Computed values

According to r²SCAN, the (010) surface of AgCdInSe3 (space group Cm) (8.5 Å film) has a γ_surf of 0.32 J/m². At the HSE06 level, the (11-20) surface of RuCo2Ni2Al5 (space group Cm) (6.1 Å film) (remark: doubtful: it includes the strain energy of another functional's geometry) shows a γ_surf of 2.04 J/m². At the SevenNet-0 (machine-learned potential) level, a (100) slab of MgZrRh (space group #62) (11.1 Å film) shows a γ_surf of 1.76 J/m². At the EAM (force field) level, a (001) slab of Co₂PdNi₆ (space group #12) (21.3 Å film) shows a γ_surf of 2.14 J/m².